At the r2SCAN+rVV10 level, the reaction [C4H9S]* + HfCp2Me2 → Me* + [C4H9S]Hf(C5H5)2Me (HfCp2Me2 = bis(cyclopentadienyl)dimethylhafnium) at a full inhibitor layer of butanethiol (bound by BuSH + OH* → C4H9S* + H2O; 3.3 per nm²) on non-crystalline HfO2 with 6.7 surface OH groups per square nanometer (supercell area of 1.19 nm²) (remark: an unconfirmed saddle; one patch of a glass that a learned potential made) shows a reacting Hf-S distance at the transition state (shorter of two) of 2.70 Å, a reacting Hf-S distance at the transition state (longer of two) of 2.90 Å, a reacting C-Hf distance at the transition state (shorter of two) of 2.45 Å and a reacting C-Hf distance at the transition state (longer of two) of 2.57 Å.